When VGa (space group Cmmm) is calculated with PBEsol (remark: doubtful: it relaxed to a cell whose proportions differ from the given one's by over 8%; without LO-TO splitting), the highest zone-center phonon is 291 cm-1.